MoRu2Co (P-6m2) was studied in r2SCAN+rVV10, where its DOS within ~0.2 eV of E_F equals 1.014 states/eV per atom, its Fermi velocity averaged over the Fermi surface equals 3.709 10⁵ m/s, its spin polarization P close to the Fermi level equals -9.45 % and its max. atomic spin moment m_s equals 1.875 μ_B.
Within r2SCAN, a (110) slab of ZrCu2In (around 9 angstroms thick, outermost copper swapped out for silver) (remark: doubtful) is found to have a DOS within ~0.2 eV of E_F of 0.502 states/eV per atom.
The (001) surface of Mg6Ga5Al (Immm) (12.8 Å slab) was studied in SCAN+rVV10, where its DOS within ~0.2 eV of E_F equals 0.373 states/eV per atom.
Within r2SCAN+SOC, MnP-type IrSi (Pnma) is found to have a DOS within ~0.2 eV of E_F of 0.404 states/eV per atom.
Within PBEsol, the (010) surface of Hf3Zr6N (Cmc21) (8.4 Å film) is found to have a DOS within ~0.2 eV of E_F of 1.142 states/eV per atom.
The (11-20) surface of La6RhCo2 (P-31m) (7.0 Å slab) was studied in AM05, where its DOS within ~0.2 eV of E_F equals 1.214 states/eV per atom.
The (11-20) surface of Pb2CGe (R3m) (6.1 Å slab) was studied in PBEsol, where its DOS within ~0.2 eV of E_F equals 0.323 states/eV per atom.
The (100) surface of SnGe7C2 (I-4m2) (3.7 Å slab) was studied in PBEsol (remark: doubtful), where its DOS within ~0.2 eV of E_F equals 0.263 states/eV per atom.
Within PBEsol, the (10-11) surface of Ni2AuSn4 (R-3m) (10.9 Å slab) is found to have a DOS within ~0.2 eV of E_F of 0.379 states/eV per atom.
The (110) surface of TiAu3Zn2 (P4/mmm) (6.5 Å slab) was studied in PBEsol, where its DOS within ~0.2 eV of E_F equals 0.618 states/eV per atom and its max. atomic spin moment m_s equals 0.000 μ_B.
Within r2SCAN+rVV10, the (100) surface of Ta3W2Mo2 (P-1) (8.1 Å slab) is found to have a DOS within ~0.2 eV of E_F of 0.757 states/eV per atom.
Within rev-vdW-DF2, Pd4AuSn (C2/m) is found to have a DOS within ~0.2 eV of E_F of 0.433 states/eV per atom.